First-principles data

tetragonal BeMgCl$_{4}$ in P$\bar{4}$2c / r2SCAN+rVV10 / density 2.07 g/cm³ / energy above competing phases 62 meV/atom / cohesive energy 3.73 eV/atom
rhombohedral Lu$_{2}$SiCl$_{2}$ in R$\bar{3}$m / r2SCAN+D4 / density 6.00 g/cm³ / energy above competing phases 26 meV/atom
orthorhombic TaRbOCl$_{4}$ in Pmn2$_{1}$ / r2SCAN+rVV10, for one domain at 0 K / size of the longitudinal piezoelectric coefficient d along c 31.2 pC/N
rhombohedral SnCsAsF$_{6}$ in R3m / r2SCAN, static, by perturbation theory / powder-averaged static d 0.87 pm/V / largest static d for like polarisations 1.33 pm/V